## YScSi2O7 in C2
PBE results
calculated E_g^dir: 4.820 eV

## niobium nitride in P63mc
PBEsol results
a-axis length: 3.150 angstrom
length of lattice vector c: 5.955 angstrom
calculated density: 6.938 g/cm³
mean distance to the closest neighbouring atom: 1.965 angstrom
measured: NbN (phase not stated): density = 8.4 g/cm³ (298 K)

## Cs2InSbBrCl5 in I4mm
PBE results
calculated density: 3.355 g/cm³
mean distance to the closest neighbouring atom: 2.954 angstrom
a-axis length: 8.027 angstrom
length of lattice vector c: 11.67 angstrom
Sb-site bond length averaged over the 6 nearest neighbours: 2.707 angstrom

## Lu2TiAlO6 in I4/m
revPBE results
remark: doubtful: it includes the strain energy of another functional's geometry
formation enthalpy: -2.92 eV atom⁻¹